Computed values

orthorhombic CaGe [Cmcm]; DFT (LDA); density of states within about 0.2 eV of the Fermi energy 0.457 states/eV per atom; ⟨vF⟩ 4.050 10⁵ m/s
trigonal Ir2RuSi2 [P-3m1]; vdW-DF-cx; density of states within about 0.2 eV of the Fermi energy 0.562 states/eV per atom
monoclinic ordered Zr1.5Ti0.5PTe2 [Pm], in the Zr3TiP2Se4 lattice; r2SCAN+D3(BJ); density of states within about 0.2 eV of the Fermi energy 0.401 states/eV per atom
orthorhombic Sn2CuAu2Ni [Immm]; r2SCAN+SOC; density of states within about 0.2 eV of the Fermi energy 0.411 states/eV per atom
tetragonal Rh2FeNb3 [P4/mmm]; optB88-vdW; density of states within about 0.2 eV of the Fermi energy 1.026 states/eV per atom; degree of spin polarisation around EF -1.24 %; maximum site-projected spin moment 0.421 Bohr magnetons
ZrRuPdGa [F-43m]; r2SCAN-L; density of states within about 0.2 eV of the Fermi energy 0.696 states/eV per atom; ⟨vF⟩ 3.785 10⁵ m/s
trigonal WVSe2Te2 [P3m1]; DFT (LDA); density of states within about 0.2 eV of the Fermi energy 0.443 states/eV per atom; degree of spin polarisation around EF -10.48 %; maximum site-projected spin moment 0.540 Bohr magnetons
orthorhombic NiWB [Cmcm]; optB88-vdW; density of states within about 0.2 eV of the Fermi energy 0.512 states/eV per atom
tetragonal Cu2BaAs2 [P4/nmm], shear strain of +3.6% between the [001] and [100] directions; DFT (r2SCAN); density of states within about 0.2 eV of the Fermi energy 0.387 states/eV per atom; E_strained − E_unstrained 4.911 meV atom⁻¹; tangential stress 2.166 GPa
orthorhombic CoFeMn2Ba2P4 [C222], P = 9 GPa; DFT-PBEsol; density of states within about 0.2 eV of the Fermi energy 0.626 states/eV per atom
trigonal ordered Cd0.4Zn0.6 [P-3m1], in the Au2Zn3 lattice; DFT-PBEsol; density of states within about 0.2 eV of the Fermi energy 0.242 states/eV per atom
La2Zn3InAl4 [Amm2]; DFT-PBEsol; density of states within about 0.2 eV of the Fermi energy 0.257 states/eV per atom; Hill-averaged shear modulus GH 41.68 GPa; Young's modulus (Voigt–Reuss–Hill average) 106.0 GPa; ν (Hill average) 0.272; polycrystalline longitudinal sound velocity 4.825 km/s; shear sound speed (polycrystalline) 2.702 km/s
L12 NiPt3 [Pm-3m]; WC; density of states within about 0.2 eV of the Fermi energy 1.623 states/eV per atom; ⟨vF⟩ 2.904 10⁵ m/s; maximum site-projected spin moment 0.729 Bohr magnetons
La2SbSe [P4/mmm]; DFT (LDA); density of states within about 0.2 eV of the Fermi energy 0.372 states/eV per atom; ⟨vF⟩ 7.079 10⁵ m/s; Hill-averaged shear modulus GH 38.16 GPa; Young's modulus (Voigt–Reuss–Hill average) 97.05 GPa; elastic constant C11 118.2 GPa; elastic constant C12 75.61 GPa
PtAg [P-6m2]; DFT (r2SCAN); density of states within about 0.2 eV of the Fermi energy 0.382 states/eV per atom; ⟨vF⟩ 9.195 10⁵ m/s; direction-averaged Drude plasma frequency 7.182 eV; ωp (basal plane) 7.829 eV; Drude plasma frequency for light polarized along c 5.670 eV; direction-averaged ρλ 8.675 10⁻¹⁶ Ω m²
tetragonal Ni2NbSi2 [I4/mmm]; DFT (LDA); density of states within about 0.2 eV of the Fermi energy 0.556 states/eV per atom
tetragonal Fe2SrSiP [I4mm]; DFT (LDA); density of states within about 0.2 eV of the Fermi energy 0.693 states/eV per atom
trigonal PbHfSe3Te [P3m1], (0001) plane strained biaxially by +2.4%, remaining dimensions unchanged; rVV10; density of states within about 0.2 eV of the Fermi energy 0.317 states/eV per atom; E_strained − E_unstrained 9.961 meV atom⁻¹; mean biaxial stress (tension positive) 2.218 GPa
cubic YLaMg4 [F-43m], -1.5% (110) biaxial strain; MS-PBEl; density of states within about 0.2 eV of the Fermi energy 0.994 states/eV per atom; E_strained − E_unstrained 3.090 meV atom⁻¹; mean biaxial stress (tension positive) -1.200 GPa
hexagonal InHf2N [P63/mmc]; MS1; density of states within about 0.2 eV of the Fermi energy 0.344 states/eV per atom
tetragonal Zn2Pt2Ba [I4/mmm], shear strain of +3.38% between the [100] and [001] directions; DFT-PBEsol; density of states within about 0.2 eV of the Fermi energy 0.381 states/eV per atom; E_strained − E_unstrained 2.630 meV atom⁻¹; tangential stress 1.201 GPa
orthorhombic Ag2CuTa4 [Cmmm]; DFT (r2SCAN); density of states within about 0.2 eV of the Fermi energy 0.735 states/eV per atom
CsCo2P2 [I4/mmm]; BLYP; density of states within about 0.2 eV of the Fermi energy 0.688 states/eV per atom
rhombohedral GaTi6N [R-3]; LAK; density of states within about 0.2 eV of the Fermi energy 0.772 states/eV per atom